{"compound": "Y2GeS", "space_group": "I4_1/amd", "method": "r²SCAN", "average partial charge on yttrium by Bader partitioning [e]": 1.77, "average partial charge on germanium by Bader partitioning [e]": -2.00, "average partial charge on sulfur by Bader partitioning [e]": -1.55}
{"compound": "BiInSnBr6", "space_group": "P-31c", "method": "r2SCAN+rVV10", "average partial charge on bismuth by Bader partitioning [e]": 1.52, "average partial charge on indium by Bader partitioning [e]": 0.79, "average partial charge on tin by Bader partitioning [e]": 1.20, "average partial charge on bromine by Bader partitioning [e]": -0.58}
{"compound": "TiNb2Zn", "space_group": "P4mm", "method": "r²SCAN", "Ti 3d electron count per atom (filled states)": 3.0, "Ti 3d-band center vs. EF (occupied states) [eV]": -1.24, "Nb 4d electron count per atom (filled states)": 4.5, "Nb 4d-band center vs. EF (occupied states) [eV]": -1.69, "Zn 3d electron count per atom (filled states)": 9.9, "Zn 3d-band center vs. EF (occupied states) [eV]": -7.14}
{"compound": "EuIrGe3", "space_group": "I4mm", "method": "r²SCAN", "remark": "metallic, and in good metals electrons carry most of the heat", "B/G": 2.13, "longitudinal speed of sound [km/s]": 4.19, "sound velocity vT (shear mode) [km/s]": 2.25, "Debye sound velocity vD [km/s]": 2.51, "θD [K]": 277, "κL,min [W m-1 K-1]": 0.66}